* LuIn3 (Pm-3m): GGA-PBEsol (remark: without LO-TO splitting) highest phonon wavenumber at q = 0 (without LO–TO splitting) 145 cm^-1
* LaSi$_2$NbO$_8$ (I$\bar{4}$m2): GGA-PBEsol calculated bandgap 2.29 eV